First-principles data

| Crystal | Space group | lab value | Functional | Result |
|---|---|---|---|---|
| monoclinic ZnAgCa3 | P21/m | - | r²SCAN | modulus of elasticity in shear 12.6 GPa; Young's modulus 33.3 GPa; negative ratio of transverse to axial strain 0.32; crystal density 3.34 g cm⁻³; bulk modulus 30.2 GPa; universal anisotropy index (5G_V/GR + KV/KR − 6) 1.2 |
| rhombohedral PbCdC2O6 | R-3 | - | HSE06 | theoretical direct gap Eg^dir 5.38 eV; theoretical Eg (with SOC) 4.77 eV; theoretical lowest direct bandgap including spin-orbit interaction 4.99 eV |
| monoclinic TiCoNaSe3 | P21/m | - | r²SCAN | E_f -1.05 eV/atom |
| tetragonal ZnIr9Fe2 | P4/mmm | - | r²SCAN | DOS at EF with SOC 0.88 per eV per atom; cohesive energy including spin-orbit coupling 5.74 eV/atom |
| orthorhombic CrB4 | Pnnm | - | r²SCAN | imaginary part of the interband dielectric function at 0.5 eV 46; imaginary part of the interband dielectric function at 0.75 eV 23; imaginary part of the interband dielectric function at 1 eV 15; imaginary part of the interband dielectric function at 1.25 eV 13; imaginary part of the interband dielectric function at 1.5 eV 16; imaginary part of the interband dielectric function at 2 eV 17 |
| Rb2PbCuF6 | I4/m | - | r²SCAN | formation energy relative to the convex hull 39 meV atom⁻¹; cohesive energy (E_coh) 3.86 eV/atom; crystal density 5.35 g cm⁻³; E_form (SOC) -2.476 eV/atom |
| rhombohedral Mg2SeBr2 | R-3m | - | r²SCAN+rVV10 | modulus of elasticity in shear 17.3 GPa; Young's modulus 43.3 GPa; negative ratio of transverse to axial strain 0.25; crystal density 3.97 g cm⁻³; bulk modulus 25.5 GPa; universal anisotropy index (5G_V/GR + KV/KR − 6) 2.6 |
| Nb6GaC4 | Cmcm | - | r²SCAN | 2p-projected electron count per C site in the occupied bands 3.2; mean energy of the filled carbon 2p states measured from the Fermi level -4.60 eV |
| orthorhombic Au3Rb2 | Immm | - | r²SCAN | imaginary part of the interband dielectric function at 0.5 eV 11; imaginary part of the interband dielectric function at 0.75 eV 3.9; imaginary part of the interband dielectric function at 1 eV 3.0; imaginary part of the interband dielectric function at 1.25 eV 8.8; imaginary part of the interband dielectric function at 1.5 eV 9.3; imaginary part of the interband dielectric function at 2 eV 8.7 |
| RhNb3S6 | P6322 | - | r²SCAN | E_f -1.19 eV/atom |
| rhombohedral InAg2TlCl6 | R3 | - | r²SCAN+rVV10 | Bader partial charge averaged over Tl sites 0.77 e; Bader partial charge averaged over Ag sites 0.63 e; Bader partial charge averaged over In sites 1.74 e; Bader partial charge averaged over Cl sites -0.63 e |
| monoclinic Pd3NiZrHf2As4 | Pm | - | r²SCAN | DOS at EF with SOC 0.11 per eV per atom |
| PbZrBr6 | C2/m | - | r²SCAN+rVV10 | [101] hole mass 0.32 m_0; hole mass 2° off [10−1] 0.99 m_0; b-axis hole mass mh,b 6.0 m_0 |
| MgAgAl | Pnma | - | r²SCAN | R(450 nm) 72 %; R(550 nm) 64 %; R(633 nm) 59 %; R(650 nm) 58 % |
| orthorhombic HgSrNa2Sb2 | Pmc21 | - | r²SCAN+rVV10 | closest Hg–Sb contact distance 2.89 Å; closest Na–Sb contact distance 3.07 Å; closest Sr–Sb contact distance 3.30 Å |
| triclinic UCs2I4Br2 | P-1 | - | r²SCAN+U | valence-band hole effective mass at an angle of 4° to the reciprocal axis a* 1.8 m_0; hole mass 10° off [01−1] 4.6 m_0; hole mass 9° off [011] 7.1 m_0 |
| triclinic Zr4MgSc3 | P-1 | - | r²SCAN | EFG Vzz (Mg) 0.91 ×10²¹ V/m²; EFG asymmetry parameter η at the Mg site 0.72; absolute value of the nuclear quadrupole coupling constant of magnesium 4.37 MHz; max. NQR freq. (Mg) 1.21 MHz |
| orthorhombic Pd3CaAs | Imma | - | r²SCAN | mean imaginary part of the interband dielectric function from 800 to 2500 nm 25 |
| orthorhombic Si | Pbam | Si (Fd-3m): band gap = 1.1 eV (bulk) | HSE06 | theoretical Eg 1.50 eV |
| tetragonal Sn2In2Au7Ag | I4/mmm | - | r²SCAN | color coordinate L* 92; CIELAB a* (+ red, − green) -2; b* 6; C* 6 |
| tetragonal NbTiZr2N | P4/mmm | - | r²SCAN | E_f -0.78 eV/atom |
| tetragonal Ag4Mg4Ba5 | I4/m | - | r²SCAN | abs. cross section per particle volume (small sphere in water, 400–700 nm) 30 μm²/μm³; abs. cross section per particle volume (small sphere in water, 700–1350 nm) 5.7 μm²/μm³ |
| rhombohedral Ni3Li3IO8 | R-3m | - | r²SCAN+U | closest I–O contact distance 1.89 Å; closest Ni–O contact distance 2.03 Å; closest Li–O contact distance 2.12 Å |
| K2U2PuS6 | C2/m | - | r²SCAN+rVV10 | cell volume per atom 29.1 A^3/atom |
| tetragonal RuTaBaAs2 | I-4m2 | - | r²SCAN | Ba 5d partial density of states at the Fermi level per eV per Ba atom 0.30; Ta 5d partial density of states at the Fermi level per eV per Ta atom 0.90; Ru 4d partial density of states at the Fermi level per eV per Ru atom 0.96; As 4s partial density of states at the Fermi level per eV per As atom 0.019; As 4p partial density of states at the Fermi level per eV per As atom 0.20 |
| CaAlCl5 | C2/c | - | r²SCAN+rVV10 shifted to the HSE06 gap | 589 nm index of refraction with vibration direction approximately normal to (100) 1.63; refractive index for 589 nm light polarised parallel to the b-axis 1.64; refractive index n for 589 nm light polarised at 7° to the c axis 1.66 |
| cubic RhOsSc2 | Fm-3m | - | r²SCAN | Bader volume averaged over Sc sites 9.8 Å³; Bader volume averaged over Os sites 24.9 Å³; Bader volume averaged over Rh sites 21.4 Å³ |
| AgCoIO6 | C2 | - | HSE06 | theoretical Eg 1.40 eV |
| tetragonal PbYb | P4/mmm | - | r²SCAN | imaginary part of the interband dielectric function at 3 eV 9.8; imaginary part of the interband dielectric function at 5 eV 6.4 |
| orthorhombic Pt2Sc7Te2 | Imm2 | - | r²SCAN | magnetic moment 0.07 μB/atom |
| orthorhombic AlGa6Mg2 | Amm2 | - | r²SCAN | imaginary part of the interband dielectric function at 3 eV 7.1; imaginary part of the interband dielectric function at 5 eV 1.5 |
| orthorhombic PtNiCoNb | Pmmm | - | r²SCAN | 5d-projected electron count per Pt site in the occupied bands 8.9; mean energy of the filled platinum 5d states measured from the Fermi level -4.73 eV |